First-principles data

RbK2TlBr4 in P2/m was studied in HSE06 (remark: without LO-TO splitting), where its highest phonon wavenumber at q = 0 (without LO–TO splitting) equals 121 cm-1.
α-KrF2 (pressure: 8 GPa) was studied in r2SCAN+D3(BJ) (remark: without LO-TO splitting), where its highest phonon wavenumber at q = 0 (without LO–TO splitting) equals 514 cm-1.
Within HSE12s, Ru2NiAl3 in P-3m1 (pressure: 5 GPa) (remark: without LO-TO splitting) is found to have a highest phonon wavenumber at q = 0 (without LO–TO splitting) of 380 cm-1.
Within PBEsol, SrAg2Se2 in P-3m1 (remark: without LO-TO splitting) is found to have a highest phonon wavenumber at q = 0 (without LO–TO splitting) of 167 cm-1.
Within HISS, BaScSn in P4/nmm (remark: without LO-TO splitting) is found to have a highest phonon wavenumber at q = 0 (without LO–TO splitting) of 213 cm-1.
PbSe in R3m was studied in r2SCAN (remark: without LO-TO splitting), where its highest phonon wavenumber at q = 0 (without LO–TO splitting) equals 163 cm-1.
Within r2SCAN, In2AlGaSe4 in P1 (+0.8% biaxial strain in the (001) plane) (remark: without LO-TO splitting) is found to have a highest phonon wavenumber at q = 0 (without LO–TO splitting) of 379 cm-1.
Within r2SCAN, Heusler HfPd2Sn (remark: without LO-TO splitting) is found to have a highest phonon wavenumber at q = 0 (without LO–TO splitting) of 144 cm-1.
Within PBEsol, RhAuCuZn in Pmmm (remark: without LO-TO splitting) is found to have a highest phonon wavenumber at q = 0 (without LO–TO splitting) of 227 cm-1.
Ba2Au3Ga in Pmm2 was studied in PBEsol (remark: without LO-TO splitting), where its highest phonon wavenumber at q = 0 (without LO–TO splitting) equals 180 cm-1.
Within rVV10, Nb4Se5STe2 in P1 (remark: without LO-TO splitting) is found to have a highest phonon wavenumber at q = 0 (without LO–TO splitting) of 323 cm-1.
Within r2SCAN, TiFeCoSi in F-43m (+0.75% isotropic strain within the (001) plane) (remark: without LO-TO splitting) is found to have a highest phonon wavenumber at q = 0 (without LO–TO splitting) of 345 cm-1.
Within SevenNet-0 (machine-learned potential), Cr3Si-type Mo3Si (remark: without LO-TO splitting) is found to have a highest phonon wavenumber at q = 0 (without LO–TO splitting) of 311 cm-1.
Within r2SCAN+D3(BJ), ZrTeHI in R3m (remark: without LO-TO splitting) is found to have a highest phonon wavenumber at q = 0 (without LO–TO splitting) of 925 cm-1.
Ru2CuPtO8 in Immm was studied in r2SCAN (remark: without LO-TO splitting), where its highest phonon wavenumber at q = 0 (without LO–TO splitting) equals 732 cm-1.
Mg2TaN3 in C2/c was studied in r2SCAN (remark: without LO-TO splitting), where its highest phonon wavenumber at q = 0 (without LO–TO splitting) equals 813 cm-1.
Within HSE06, MgSc2N in R-3m (remark: without LO-TO splitting) is found to have a highest phonon wavenumber at q = 0 (without LO–TO splitting) of 452 cm-1.
HgBr3 in C2 was studied in WC (remark: doubtful: it relaxed to a cell whose proportions differ from the given one's by over 8%; without LO-TO splitting), where its highest phonon wavenumber at q = 0 (without LO–TO splitting) equals 196 cm-1.
Within PBEsol, MgCdSe2 in I-42d (remark: without LO-TO splitting) is found to have a highest phonon wavenumber at q = 0 (without LO–TO splitting) of 288 cm-1.
TiRhP in F-43m was studied in PBEsol (remark: without LO-TO splitting), where its highest phonon wavenumber at q = 0 (without LO–TO splitting) equals 290 cm-1.
Cs2CdO2 in I4/mmm was studied in PBEsol (remark: without LO-TO splitting), where its highest phonon wavenumber at q = 0 (without LO–TO splitting) equals 628 cm-1.
TiVGaAl in Pmmm was studied in MACE-MPA-0 (machine-learned potential) (remark: without LO-TO splitting), where its highest phonon wavenumber at q = 0 (without LO–TO splitting) equals 300 cm-1.
HfNi2Si2 in I4/mmm was studied in MACE-MPA-0 (machine-learned potential) (remark: without LO-TO splitting), where its highest phonon wavenumber at q = 0 (without LO–TO splitting) equals 481 cm-1.
SrNiF6 in R-3m (pressure: 16 GPa) was studied in LDA (remark: without LO-TO splitting), where its highest phonon wavenumber at q = 0 (without LO–TO splitting) equals 718 cm-1.